compound & case & theory & remark & standard deviation over atoms of the initial-state Mo 3d shift [eV] \\
\hline
amorphous Al2O3 on monolayer MoS2 & mean line of the regular Mo atoms inside the monolayer MoS2 in a stack & PBEsol on HSE06+D3(BJ) geometries & one small model of the interface & 0.02 \\